Simulation summary

At the DFT-PBEsol level, trigonal Mg₃Zn₃S₄Se₂ (space group P3m1, no. 156) (uniaxially strained by +2% along [11̄00]) shows a reciprocal of the direction-averaged inverse hole effective mass of 0.438 mₑ, an E_strained − E_unstrained of 1.680 meV/atom and a σ (uniaxial, tension positive) of 1.291 GPa.
According to DFT-PBEsol, monoclinic Lu₂TaNbN₄O₂ (space group Pm, no. 6) (remark: doubtful) has a reciprocal of the direction-averaged inverse hole effective mass of 1.431 mₑ.